Computed values

Crystal	Symmetry	Case	Theory	Result
(H3O)Ti2O3(HF)F3·2H2O	P-1	-	r²SCAN+rVV10	volumetric mass density 2.47 g/cm3; energy relative to competing phases 55 meV atom⁻¹; cohesive energy of the solid 4.47 eV per atom
ordered Hf14.5Ti0.5O16N9	Cm	V_{N}^{×}, N-rich	r2SCAN meta-GGA	formation energy 4.4 eV
Ba2Pd3Ag14	R-3m	(11-20) surface	r2SCAN meta-GGA	γ_surf 0.9 J m⁻²
K2Ti(OH)6	R-3	-	r²SCAN+rVV10	self-trapping energy E_ST for electrons 0.92 eV; self-trapped electron level depth 2.02 eV; energy level below the CBM of an electron self-trapped on Ti 2.02 eV